DFT results

HSEsol predicts that rhombohedral Sc4Ru2PdGa (R-3m, #166) has an average DOS within approximately ±0.2 eV of the Fermi level of 0.301 states/eV per atom.
r2SCAN gives the (11-20) facet of rhombohedral SrCaNI (R-3m, #166) (5.8 Å thin film) a surface energy σ of 0.66 J m⁻².
vdW-DF-cx gives a sheet of Nb3ReSe8 (Cm) (2 layers) (remark: doubtful) a work function Φ of 5.46 eV.
PBEsol gives the (10-10) facet of hexagonal BaZn (P63/mmc, #194) (12.0 Å thin film) a surface energy σ of 0.63 J m⁻².
PBEsol gives the (110) facet of orthorhombic Ir2Ni (Immm, #71) (13.0 Å thin film) a surface energy σ of 2.48 J m⁻².
vdW-DF3-opt1 predicts that tetragonal CaRhSb2 (P4/nmm, #129) (remark: doubtful) has an average DOS within approximately ±0.2 eV of the Fermi level of 0.717 states/eV per atom.
PBEsol+DMFT gives Sb substituting for Cr in CrGaAl2 (I4/mmm) (1 in 8) a max. long-lived d moment (PM state) of 2.241 μB and a maximum equal-time d-shell moment of 2.847 μB.
GAM predicts that the (110) surface of VNi2Ga (P4/mmm) (7.4 Å film) (remark: doubtful: it includes the strain energy of another functional's geometry) has a surface energy σ of 2.10 J m⁻².
r2SCAN predicts that Hf_Sc in orthorhombic ScIn2AlN4 (Amm2, #38) (on 1 of 4 sublattice sites) has a cell parameter a of 3.407 Å, a cell parameter along the b axis of 6.863 Å, a c-axis lattice parameter of 9.588 Å, a mean dopant–neighbour distance over the 4 closest atoms of 2.050 Å and a volumetric strain based on volume per atom of 0.936 %.
LDA gives η-AuSn4 (Ccce, #68) an average DOS within approximately ±0.2 eV of the Fermi level of 0.452 states/eV per atom.
r2SCAN predicts that a (010)-cut slab of Cr2O3 (about 8 Å thick, with vanadium in place of the outermost chromium) has a magnetic moment per atom of 1.00 μB/atom.
HISS+SOC predicts that a 2D form of hexagonal PtTe2 (P63mc, #186) (1-layer-thick film) has an ionization energy of 4.72 eV.